First-principles data

Calculations on triclinic C₁₆H₂₂N₂O₂₀P₄Zn₃ [P1̄, no. 2] with r²SCAN+rVV10 yield a density of states effective mass of holes of 11 m0, an effective DOS N_v (T = 300 K) of 8.9e+20 per cm³ and an energy separation between the two highest valence bands of 0.00 eV.